Calculated properties

| Formula | Space group | Case | Theory | Remark | Result |
|---|---|---|---|---|---|
| Ge(111), with one Br on each top Ge atom | - | etch step (*Ge)3GeBr + H(g) → (*Ge)2GeHBr + *Ge• (H• breaking the Ge-Ge back bond), 1.25 nm² cell | r2SCAN+rVV10 | this method missed its lab check on barriers; a lower path may exist; for an etchant aimed at that atom, though a free one may go elsewhere; semilocal DFT tends to lower or remove radicals' barriers; the saddle may be that of another motion | ΔE‡ relative to the adsorbed reactants 0.24 eV; TS energy relative to isolated reactants 0.16 eV; reverse activation energy 0.80 eV; overall activation energy (maximum energy increase from any state to any subsequent state) 0.24 eV |
| rutile TiO2 | P42/mnm | Tc on Ti's site, charge 0, spin 3/2, about D2h symmetry, nucleus: O with 2 Ti at 1.95 Å and 1 Tc at 2.00 Å, 2.0 Å from the atom with the most spin, mean of 2 alike | DD-PBE0 on HSE06 geometries | - | ¹⁷O A_iso 1.82 MHz; uniaxial hyperfine constant b of the oxygen-17 nucleus (A∥ = a + 2b) 1.49 MHz; e²qQ/h for ¹⁷O -2.77 MHz; spin-up minus spin-down electron count in the atom's Voronoi cell 0.067 electrons |